Simulation summary

We ran r²SCAN on a Zn atom (bonded to 4 O at 1.93 to 2.01 Å) in a-In–Ga–Zn–O with cation ratio In:Ga:Zn = 1:1:2 (non-defective cell, melt-quench realization 6) (remark: such values missed their lab check; a learned potential made the glass) and found that its zinc-67 quadrupolar coupling C_Q is 23.3 MHz and its electric-field-gradient (EFG) asymmetry η is 0.47.